DFT results

PBEsol on HSE06 geometries gives a complex of calcium incorporated on the hafnium sublattice and nitrogen incorporated on the oxygen sublattice (Ca_Hf–N_O) in monoclinic hafnium dioxide (charge +1, spin 1, on the O site with 3 Hf at a mean 2.08 Å, about C1 symmetry, nucleus: Hf with 7 O at 2.03 to 2.36 Å, 3.13 Å from the atom with the most spin) (remark: the isotropic part lacks core polarization) an A_iso(¹⁷⁷Hf) of 14.7 MHz and a ¹⁷⁷Hf anisotropic hyperfine parameter b (A∥ = a + 2b) of 2.00 MHz.